DFT results

Task: estimate the PBEsol on r2SCAN+rVV10 geometries result for a free-standing (011) film of 8 cation layers cut from monoclinic (P21/c) ZrO2 (at -3% biaxial strain, bare) (remark: not checked against measurements).
Answer: specific surface energy (mean of both faces, relative to the equally strained crystal) 1.5 J/m^2, relative energy (unstrained monoclinic P21/c bulk taken as zero) 460.9 meV per cation, energy of the corresponding bulk at the same strain with respect to unstrained monoclinic (P21/c) bulk 54.1 meV per cation and abs(E_vac(top face) − E_vac(bottom face)) 0.00 eV

Q: What does PBEsol on r2SCAN+rVV10 geometries give for a free-standing (-111) film of 5 cation layers cut from monoclinic (P21/c) Hf0.5Zr0.5O2 (Hf and Zr in alternate planes, with 1 × (O added as a peroxide) on each face per 44 Å² cell) (remark: not checked against measurements)?
A: The specific surface energy (mean of both faces, relative to the crystal and free O2 at 0 K) is 1.2 J/m^2, the energy above the monoclinic bulk (space group P21/c), with O2 referenced to the free molecule at 0 K is 319.8 meV per cation, the surface peroxide formation energy E_f per extra O atom (bare slab reference, O2 reservoir, negative if favorable) is 0.106 eV and the abs(E_vac(top face) − E_vac(bottom face)) is 0.02 eV.